DFT results

hybrid DFT (HSE06) predicts that antifluorite Li2Te in Fm-3m (-1% biaxial strain in the (001) plane) has a theoretical smallest direct gap of 4.086 eV, an energy relative to the unstrained cell of 0.794 meV/atom and a mean in-plane stress, positive in tension of -0.565 GPa.
hybrid DFT (HSE06) gives ordered PbS$_{0.375}$Se$_{0.125}$Te$_{0.5}$ in R-3m a theoretical smallest direct gap of 1.016 eV and a hole mass (harmonic mean over directions) of 0.136 m_e.
GLLB-SC predicts that calcium difluoride in Fm-3m (+1.5% axial strain in the [110] direction) has a theoretical smallest direct gap of 13.16 eV. Measurements on unstrained CaF2 (fluorite, Fm-3m) find a smallest direct gap of 11.7 eV (single crystal, Γ15-Γ1 interband transition, above exciton peak, reflection spectra).
r2SCAN0 gives chromium dinitride in P6$_3$/mmc a theoretical smallest direct gap of 1.364 eV.
DD-PBE0 predicts that ordered Cs$_{0.25}$K$_{0.25}$Rb$_{0.5}$LiTe in I4mm (biaxial ε$_∥$ = +1.5%, (001) plane) has a theoretical smallest direct gap of 3.715 eV.
DFT (r2SCAN) predicts that InGa3P4 in Amm2 has a theoretical smallest direct gap of 1.484 eV.
vdW-DF-cx predicts that SrPb$_5$Se$_6$ in C2/m has a theoretical smallest direct gap of 1.006 eV.
DD-RSH-CAM predicts that YScIn2N4 in Pmm2 has a theoretical smallest direct gap of 2.574 eV.
hybrid DFT (HSE06) gives NaRhTe$_2$ in P-3m1 a theoretical smallest direct gap of 1.137 eV.
DFT (LDA) predicts that lithium hydride in R3m ((0001)-plane biaxial strain: -4.5%, cell clamped out of plane) has a theoretical smallest direct gap of 2.894 eV.
WC predicts that 2H-carborundum has a theoretical smallest direct gap of 3.889 eV. Experiment gives SiC (3C, F-43m) a smallest direct gap of 6.0 eV (298 K).
TASK predicts that ordered Cd$_{0.4}$Zn$_{0.6}$S$_{0.4}$Se$_{0.6}$ in Imm2 (biaxial ε$_∥$ = +1%, (001) plane) has a theoretical smallest direct gap of 2.485 eV.
DSH gives Mg2InGa3O8 in R-3m a theoretical smallest direct gap of 5.968 eV.
DFT (r2SCAN) gives Sc$_5$InN$_6$ in Pmmm a theoretical smallest direct gap of 0.847 eV.
LAK gives ordered In$_{0.25}$Al$_{0.75}$As in I-42m (same cell size and shape as InAl$_3$P$_4$) a theoretical smallest direct gap of 2.076 eV.
PBE0 predicts that iron diboride in Pnma (P = 15 GPa) has a theoretical smallest direct gap of 2.086 eV.